Computed values

Crystal  Symmetry  System  Theory  Result
SrZn2Si2(101) surface  I4/mmm, no. 139  -  DFT-r2SCAN  specific surface energy 0.93 J/m2
RbLa4As2Te3  R-3m, no. 166  -  DFT-r2SCAN  enthalpy of formation -1.81 eV atom⁻¹
Sr2Al2S5  Cmcm, no. 63  -  DFT-HSE06  V/N 25.3 Å³/atom
MnAl2GeN4  Pmn21  -  DFT-r2SCAN  calculated VBM–CBM gap 2.55 eV
RbIrO3  P63/mmc, no. 194  -  DFT-HSE06  calculated VBM–CBM gap 0.09 eV
Cs5Rb10Cu15SbO4(AsO4)9  Cm  temperature: 700, phases: crystal  DFT-r2SCAN  mean atomic volume of the crystalline phase from first-principles MD at 700 K 19.91 Å³/atom
Y9Zr10N20  R-3m, no. 166  -  DFT-r2SCAN  magnetic moment 0.00 μ_B/atom
CsLa2AgTe4  P21/c, no. 14  -  DFT-HSE06  calculated minimum vertical gap between the valence and conduction bands 2.03 eV; calculated E_g^SOC 1.71 eV